First-principles data

baddeleyite-type HfO2, carbon interstitial, spin magnetic moments of 0 and 1 μB in charge states 0 and -1, respectively, metastable in charge state -1; DD-r2SCAN (remark: a lower electronic state was found; one charge is never the lowest (negative U); such values missed their lab check); vertical photoionization energy (electron release from charge -1): 3.76 eV